Computed values

We ran PBEsol (partly with r²SCAN force constants) + T-matrix and Boltzmann transport on a Pb atom occupying a Ga lattice site in ZnInGaO$_4$ (space group No. 160) (ordered model, charge +1, no free-carrier scattering, averaged over directions) (remark: the same calculation in r2SCAN missed its lab check on dopants that give free carriers; the defect's scattering is probably a little low; the real, disordered material conducts heat much less well) and found that its number density of defects degrading the 300 K lattice thermal conductivity by 10% is 2.6e+19 cm^-3 and its number density of defects degrading the 300 K lattice thermal conductivity by 50% is 5.7e+20 cm^-3.
We ran PBEsol (partly with r²SCAN force constants) + T-matrix and Boltzmann transport on a Cr atom occupying an Al lattice site in zinc-blende AlAs (space group No. 216) (charge -1, 4 unpaired electrons, no free-carrier scattering) (remark: the same calculation in r2SCAN missed its lab check on dopants that give free carriers; the defect's scattering is probably a little low; leaves out scattering by the defect's spin or reorientation; from a small supercell, whose images affect the defect strongly; sensitive to a small gap between the defect's levels) and found that its number density of defects degrading the 300 K lattice thermal conductivity by 10% is 1.1e+18 cm^-3 and its number density of defects degrading the 300 K lattice thermal conductivity by 50% is 2.4e+19 cm^-3.
We ran r²SCAN + T-matrix and Boltzmann transport on an As interstitial defect in cubic GaP (charge -1, no free-carrier scattering) (remark: this method missed its lab check on dopants that give free carriers; the defect's scattering is probably a little low) and found that its number density of defects degrading the 300 K lattice thermal conductivity by 10% is 4.7e+17 cm^-3 and its number density of defects degrading the 300 K lattice thermal conductivity by 50% is 1e+19 cm^-3.
We ran r²SCAN + T-matrix and Boltzmann transport on a Bi atom occupying a Ga lattice site in wurtzite GaN (charge +2, no free-carrier scattering, averaged over directions) (remark: this method missed its lab check on dopants that give free carriers; the defect's scattering is probably a little low) and found that its number density of defects degrading the 300 K lattice thermal conductivity by 10% is 3.1e+18 cm^-3 and its number density of defects degrading the 300 K lattice thermal conductivity by 50% is 5e+19 cm^-3.